DFT results

When Zr6CoAs2 in P-62m is calculated with RPBE, the RPBE-calculated hydrogen adsorption energy ΔE_H* is -1.14 eV. We ran HSE06, as a correction to r²SCAN+rVV10 on the (1 2 1) face of BeCr2O4 in Pnma and found that its IP_HSE06 is 7.44 eV and its depth of the HSE06 conduction band minimum below the vacuum level is 2.83 eV. When a Bi-on-Te antisite in Bi3Te2S in P-3m1 is calculated with a hydrogen-like model (on r²SCAN+rVV10's band mass) (remark: a hydrogen-like estimate), the acceptor transition level of the defect above the valence band maximum (HSE06) is 0.00 eV and the HSE06-calculated depth ΔE of the deepest defect level from the closer of E_c and E_v is 0.00 eV. We ran r²SCAN+rVV10 on Li4PdCrO6 in C2 and found that its ΔE_f is -1.87 eV per atom. When Zn8(SO)(O2)7 in R3 is calculated with DD-r²SCANH with spin-orbit coupling, the calculated band gap E_g is 4.88 eV. We ran DFT (r2SCAN) on the Cu interstitial in ordered In0.5Al0.5O in R-3m (remark: may include the filling of a band) and found that its Cu binding energy (one added atom) is -2.80 eV. When CaCu2Si2 in I4/mmm is calculated with DFT (r2SCAN), the net spin moment is 0.00 μB/atom. When the (0 0 1) face of Nb3Te2 in I4/mmm is calculated with r²SCAN+rVV10, the surface formation energy is 0.24 J m-2. We ran DFT (r2SCAN) on ZrMnSi in Pnma and found that its largest atomic magnetic moment is 3.25 μ_B, its spontaneous magnetization is 0.00 T, its absolute DOS spin polarization at E_F is 0.00 % and its E(lowest non-FM order) − E(FM) is -71 meV per magnetic atom. We ran DFT (r2SCAN) on Zn4Sn3MoP16O48 in P1 and found that its mass per unit volume is 3.27 g/cm3, its decomposition energy (negative if stable) is 89 meV atom⁻¹ and its cohesive energy per atom is 5.04 eV per atom. When Ru on Bi's site in BiSbTe3 in P2/m is calculated with the study of a defect in HSE06 (with r²SCAN+rVV10's lattice and size correction), the acceptor transition level of the defect above the valence band maximum (HSE06) is 0.04 eV and the HSE06-calculated depth ΔE of the deepest defect level from the closer of E_c and E_v is 0.04 eV. When interstitial F in BaCaSi in Pnma is calculated with the study of a defect (r²SCAN, against HSE06's band edges), the defect formation enthalpy at mid-gap E_F under the growth conditions most favourable to the defect is 1.09 eV and the midgap interstitial formation energy E_form relative to the elemental phase is -5.01 eV. We ran DFT (r2SCAN) on CeSnOS2 in P4/nmm (remark: the magnetic order is undecided) and found that its largest atomic magnetic moment is 0.59 μ_B, its spontaneous magnetization is 0.07 T, its absolute DOS spin polarization at E_F is 75 % and its E(lowest non-FM order) − E(FM) is 1 meV per magnetic atom. We ran r²SCANh on PbMg40Zn7N32 in Cm (NM calculation) and found that its mass per unit volume is 3.50 g/cm3. We ran r²SCAN+rVV10 on δ′-SrSiO3 in P2_1/c and found that its shear elastic modulus is 47 GPa and its modulus of elasticity in tension is 120 GPa. We ran DFT (r2SCAN) on the (0 0 1) face of CsNa3Li12Si4O16 in I4/m and found that its valence band maximum below the vacuum level is 4.83 eV. We ran hybrid DFT (HSE06) on ordered Mg0.5Hg0.5S in I-42d and found that its calculated direct gap E_g^dir is 2.30 eV. We ran HSE06+D3 on Bi2Te2S in R-3m and found that its lowest energy change on exchanging the positions of two dissimilar atoms is 1.40 eV. When the (1 1 1) face of BiThTe in P4/nmm is calculated with DFT (r2SCAN), the surface formation energy is 0.52 J m-2. We ran DFT (r2SCAN) on La2ZnO4 in P4_2/ncm and found that its calculated band gap E_g is 1.92 eV. When Na on Zn's site in Zn4V2O9 in P21 is calculated with the study of a defect in HSE06 (on r²SCAN's structures), the E_C − E_D (HSE06) is 3.44 eV, the acceptor transition level of the defect above the valence band maximum (HSE06) is 0.62 eV and the HSE06-calculated depth ΔE of the deepest defect level from the closer of E_c and E_v is 0.62 eV. We ran r²SCAN+rVV10 on a neutral vacant Zn site in Zn2Sn2As3P in C2 (under zinc-rich conditions) and found that its energy of formation is 2.44 eV. When Ca2PF in R-3m is calculated with DFT (r2SCAN), the volume per atom is 20.9 Å^3/atom. We ran r²SCAN+rVV10 on NiIn24Si11S36 in P1 and found that its mass per unit volume is 3.99 g/cm3, its decomposition energy (negative if stable) is 117 meV atom⁻¹ and its cohesive energy per atom is 3.78 eV per atom.